Calculated properties

Formula; Case; Method; Remark; Result
β-Si3N4(0001) with mixed NH2 (6.0 per nm²) and NH (6.0 per nm²) termination; reaction N-H* + Cu(acac)2 → N-Cu(acac)* + Hacac (first ligand exchange), 1.50 nm² supercell; r2SCAN+rVV10; the saddle covers only a later part of the step; "zero-point correction to the activation barrier (from the adsorbed state) -0.03 eV; zero-point correction to the transition-state energy (relative to the separated reactants) -0.03 eV"
bare m-HfO2(-111); reaction SiH3(NiPr2) → SiH3* + NiPr2* (dissociative adsorption), cell area 1.31 nm²; r2SCAN+rVV10; -; "zero-point correction to the activation barrier (from the adsorbed state) -0.01 eV; zero-point correction to the transition-state energy (relative to the separated reactants) 0.02 eV; zero-point correction to the adsorption energy before reaction 0.02 eV; zero-point correction to the reaction energy (from the separated reactants to the product) 0.02 eV"
Ge(100)-(2×1), with one Br on each dimer atom; "etch step (*Ge)GeBr3 + HBr(g) → *GeH + GeBr4(g) (HBr breaking the last Ge-Ge back bond; once the site has reacted with 2 Br2), 1.28 nm² cell"; r2SCAN+rVV10; "includes the strain of a crowded layer; other bonds change too; the saddle covers only a later part of the step"; "zero-point correction to the activation barrier (from the start of the path) -0.06 eV; zero-point correction to the transition-state energy (relative to the separated reactants) -0.04 eV"
clean Cu(111); reaction H2O → OH* + H* (dissociative adsorption), 0.88 nm² supercell; r2SCAN+rVV10; -; "zero-point correction to the activation barrier (from the adsorbed state) -0.22 eV; zero-point correction to the transition-state energy (relative to the separated reactants) -0.16 eV; zero-point correction to the adsorption energy before reaction 0.07 eV; zero-point correction to the reaction energy (from the separated reactants to the product) -0.05 eV"
α-cristobalite SiO2(101) with a single-silanol density of 4.9 nm⁻²; "reaction O-La(iPrCp)2* + H2O + H2O → O-La(iPrCp)(OH)* + iPrCpH + H2O (co-reactant's ligand exchange; following O-H* + La(iPrCp)3 → O-La(iPrCp)2* + iPrCpH; the grafted La is bonded to two O and two OH of the surface), cell area 1.63 nm²"; r2SCAN+rVV10; -; "zero-point correction to the activation barrier (from the adsorbed state) -0.18 eV; zero-point correction to the transition-state energy (relative to the separated reactants) 0.04 eV; zero-point correction to the co-adsorption energy of both molecules before reaction 0.23 eV; zero-point correction to the reaction energy (from the separated reactants to the separated products) 0.04 eV"
5-fold site on the GaF3(01-12) surface; ligand transfer F* + Al(C2H5)3 → C2H5* + AlF(C2H5)2, which hands C2H5 to a top Ga atom (originally bonded to 5 F), 2.01 nm² supercell; r2SCAN+rVV10; -; "zero-point correction to the activation barrier (from the adsorbed state) -0.02 eV; zero-point correction to the transition-state energy (relative to the separated reactants) 0.00 eV; zero-point correction to the adsorption energy before reaction 0.03 eV; zero-point correction to the reaction energy (from the separated reactants to the separated products) 0.02 eV"